crystal; space group; theory; formation energy per atom [eV/atom]; experiment
ScBeZn; P-6m2; DFT (r2SCAN); -0.23; -
Li3Ni7TiO11; P1; DFT (r2SCAN); -1.68; -
Y3InSe6; Cmc21; r2SCAN+rVV10; -1.79; -
VW; Pm-3m; DFT (r2SCAN); -0.08; -
Cu2GeO3; C2/c; hybrid DFT (HSE06); -1.02; -
BiZnAlSe4; P4/nnc; r2SCAN+rVV10; -0.65; -
BaSr3Zn4Sn19; R3m; DFT (r2SCAN); -0.25; -
MgSc2O4; Fd-3m; hybrid DFT (HSE06); -3.43; -
IrPTe; Pca2_1; hybrid DFT (HSE06); -0.70; -
CsPt4HgAs; Cmmm; DFT (r2SCAN); -0.26; -
Pb2TiSnO6; P4mm; DFT (r2SCAN); -2.06; -
Lu3BiMo2O12; P-1; r2SCAN+U; -2.80; -
ordered Mg0.25Cd0.75Te; Amm2; HSEsol; -0.66; -
CsTa2RuTe2Se; P2_1/m; vdW-DF3-opt2; -0.63; -
W3O5(PO4)2; P-1; r2SCAN+rVV10; -2.34; -
LiInSb4; Pnma; DFT (r2SCAN); -0.19; -
Cu2ZnSiSe4 (copper zinc silicon selenide); I-42m; DFT (r2SCAN); -0.49; -
ScMo3B8; P6/mmm; DFT (r2SCAN); -0.52; -
InAl(BO3)2; R-3; DFT (r2SCAN); -2.63; -
Sc4Ti3O12; R3m; DFT (r2SCAN); -3.50; -
TaWB2; Imma; DFT (r2SCAN); -0.63; -
Cs2BaGeCl6; P2_1/c; r2SCAN+rVV10; -2.10; -
Cu2HgTiS4; P-42m; DFT (r2SCAN); -0.75; -
CdZnSbAs; P21/c; DFT (r2SCAN); -0.11; -
YAg3S3; R-3; DFT (r2SCAN); -0.92; -
rock-salt GaN; Fm-3m; hybrid DFT (HSE06); -0.08; GaN (P63mc): formation enthalpy = -160 kJ/mol
CaMnGe; P4/nmm; DFT (r2SCAN); -0.63; -
Cs4Pr2Se3S4; P2; DFT (r2SCAN); -1.64; -
MgPt3O6; Cmmm; DFT (r2SCAN); -1.13; -
cubic Laves phase CaAl2; -; DFT (r2SCAN); -0.37; formation enthalpy = -0.346 eV/atom
MoO2F; Imma; DFT (r2SCAN); -2.36; -
Gd2CuTiO6; P-1; r2SCAN+U; -3.10; -